alpha-Al$_2$O$_3$ (R$\bar{3}$c, No. 167), Os-for-Al substitution, spin state with total moment 1 μB for defect charge -4 and 2 μB for defect charge -5, metastable form of the defect at charge -4 by HISS (remark: one charge is never the lowest (negative U); the same atoms are lower as another defect; an unsure charge correction; such values missed their lab check) -> vertical photoionization energy for electron emission from charge state -5 4.00 eV, vertical luminescence energy for valence-band hole capture, initial defect charge -5 5.44 eV